| crystal | symmetry | method | remark | E_mix (ref. LiAuC2 and NaAuC2, both P-6m2) [meV atom⁻¹] |
|---|---|---|---|---|
| Na2LiAu3C6 | R32 | WC | doubtful: it includes the strain energy of another functional's geometry | 3.276 |